Computed values

According to HISS, Mg₂Sc₂Co [I4/mmm, tetragonal] has a density of states within about 0.4 eV of the Fermi level of 0.277 states/eV per atom, a spin polarisation near the Fermi level of 35.74 % and a largest spin moment on one atom of 1.783 μB. At the optB88-vdW level, HfMo₄Se₉Te [P3m1, trigonal] shows a density of states within about 0.4 eV of the Fermi level of 0.697 states/eV per atom. At the r2SCAN level, Co₄Al₄SiGe₃ [I4mm, tetragonal] shows a density of states within about 0.4 eV of the Fermi level of 0.347 states/eV per atom, a spin polarisation near the Fermi level of 22.24 %, a highest zone-centre vibration of the computed cell of 402.5 cm⁻¹ and a largest spin moment on one atom of 0.641 μB. According to r2SCAN, SnGeSi₄ [P3m1, trigonal] (+1.6% axial strain in the [0001] direction) has a density of states within about 0.4 eV of the Fermi level of 0.080 states/eV per atom, an energy relative to the unstrained cell of 2.928 meV/atom and a uniaxial stress, positive in tension of 2.535 GPa.